r²SCAN-D4//ωB97X-D3(BJ) run on gas-phase dissociation Cu(OtBu) → Cu + OtBu (remark: not checked against measurements) finished: bond dissociation energy at 0 K = 2.65 eV
PBE0-D3(BJ)//ωB97X-D3(BJ) run on unimolecular decomposition of CF3CF=CHF to CHFCFCF2 + F in the gas phase, parent molecule: (Z)-1,2,3,3,3-pentafluoropropene (remark: not checked against measurements) finished: bond dissociation energy at 0 K = 4.80 eV
B2GP-PLYP-D3(BJ)//ωB97X-D3(BJ) run on gas-phase dissociation InCl(NEt2) → In(NEt2) + Cl (remark: not checked against measurements) finished: bond dissociation energy at 0 K = 2.36 eV
ωB97M-V//ωB97X-D3(BJ) run on loss of one Au atom from Au(N2) to give N2 in the gas phase (remark: not checked against measurements) finished: bond dissociation energy at 0 K = 0.02 eV
PBE0-D3(BJ)//ωB97X-D3(BJ) run on gas-phase dissociation Co(acac)3 → Co(acac)2 + acac, acac: acetylacetonato (remark: not checked against measurements) finished: bond dissociation energy at 0 K = 1.57 eV
PBE0-D3(BJ)//ωB97X-D3(BJ) run on the gas-phase dissociation MoClBr → MoCl + Br (remark: not checked against measurements) finished: bond dissociation energy at 0 K = 3.32 eV
CCSD(T)//ωB97X-D3(BJ) run on reaction ZrS2(g) → ZrS(g) + S(g) (remark: not checked against measurements; a ground state's spin is unsure) finished: bond dissociation energy at 0 K = 5.07 eV
CCSD(T)//ωB97X-D3(BJ) run on reaction CHI2(g) → CI2(g) + H(g) (remark: not checked against measurements) finished: bond dissociation energy at 0 K = 3.80 eV